DFT results

At the HSE06 level, Sr3Ca2YAlSn5O18 (P2_1/m, monoclinic) shows an enthalpy of formation of -2.39 eV/atom. According to r²SCAN, CsBa2Pd2Si15 (F-43m, cubic) has a net spin moment of 0.00 μB/atom. At the r2SCAN, with a core hole level, ZnSc9N10 (R3m) (element: Sc) shows a mean Sc 2p3/2 core-level binding energy from core-hole calculations of 398.00 eV and a maximum Sc 2p3/2 BE difference between sites of 0.88 eV. According to r2SCAN+rVV10, CsAgSiTe3 (P213) has a net spin moment of 0.00 μB/atom.